Relaxed structures from a DFT study of the reaction AlH(CH3)2* → AlH(CH3)* + CH3* on Al-terminated γ-TiAl(110) precovered with 7.3 I per nm²

They can include metastable forms and reference structures, such as a clean host or a free molecule. Learned potentials proposed many of the starting structures, and made any amorphous part.

A slab (Al48I10Ti36), relaxed in rev-vdW-DF2 with the first 48 atoms held:
94
Lattice="12.1905 0 0 -4.0635 11.2331 0 0 0 27.5" pbc="T T F"
Al 0 1.404 6
Al 4.064 1.404 6
Al 8.127 1.404 6
Al 0 4.212 6
Al 4.064 4.212 6
Al 8.127 4.212 6
Al 0 7.021 6
Al 4.064 7.021 6
Al 8.127 7.021 6
Al 0 9.829 6
Al 4.064 9.829 6
Al 8.127 9.829 6
Ti 2.032 0 7.404
Ti 6.095 0 7.404
Ti 10.159 0 7.404
Ti 2.032 2.808 7.404
Ti 6.095 2.808 7.404
Ti 10.159 2.808 7.404
Ti -2.032 5.617 7.404
Ti 2.032 5.617 7.404
Ti 6.095 5.617 7.404
Ti -2.032 8.425 7.404
Ti 2.032 8.425 7.404
Ti 6.095 8.425 7.404
Al 0 1.404 8.808
Al 4.064 1.404 8.808
Al 8.127 1.404 8.808
Al 0 4.212 8.808
Al 4.064 4.212 8.808
Al 8.127 4.212 8.808
Al 0 7.021 8.808
Al 4.064 7.021 8.808
Al 8.127 7.021 8.808
Al 0 9.829 8.808
Al 4.064 9.829 8.808
Al 8.127 9.829 8.808
Ti 2.032 0 10.212
Ti 6.095 0 10.212
Ti 10.159 0 10.212
Ti 2.032 2.808 10.212
Ti 6.095 2.808 10.212
Ti 10.159 2.808 10.212
Ti -2.032 5.617 10.212
Ti 2.032 5.617 10.212
Ti 6.095 5.617 10.212
Ti -2.032 8.425 10.212
Ti 2.032 8.425 10.212
Ti 6.095 8.425 10.212
Al 4.064 1.404 11.589
Al 0.004 4.165 11.636
Al 4.071 4.211 11.605
Al 8.147 4.23 11.584
Al -0.001 7.003 11.566
Al 4.064 7.04 11.567
Al -0.008 9.831 11.605
Al 8.108 9.812 11.585
Al 4.059 9.877 11.637
Al -0.003 1.357 11.66
Al 8.13 1.452 11.66
Al 8.127 7.021 11.715
Ti 2.055 5.63 12.859
Ti 2.008 8.414 12.86
Ti 6.067 0.127 12.986
Ti 2.061 2.681 12.987
Ti 10.103 0.02 13.105
Ti 10.214 2.79 13.103
Ti 5.989 2.896 13.133
Ti -1.844 5.609 13.139
Ti 5.907 8.434 13.14
Ti -1.926 11.147 13.134
Ti 5.899 5.716 13.179
Ti -1.836 8.329 13.178
Al 8.041 4.319 14.112
Al 8.212 9.724 14.114
Al 3.658 4.213 14.379
Al 0.281 6.97 14.431
Al 3.78 7.074 14.427
Al 0.406 9.831 14.38
Al 8.128 7.022 14.51
Al 0.228 1.388 14.602
Al 4.065 1.405 14.633
Al 7.891 1.421 14.605
Al 0.646 4.18 14.645
Al 3.405 9.861 14.657
I 10.148 4.12 15.67
I 6.103 9.921 15.671
I 5.799 4.378 15.899
I -1.734 9.666 15.9
I 0.957 5.506 16.986
I 3.094 8.563 17.002
I 0.071 1.394 17.214
I 4.068 1.402 17.25
I 8.061 1.424 17.215
I 8.13 7.02 17.182
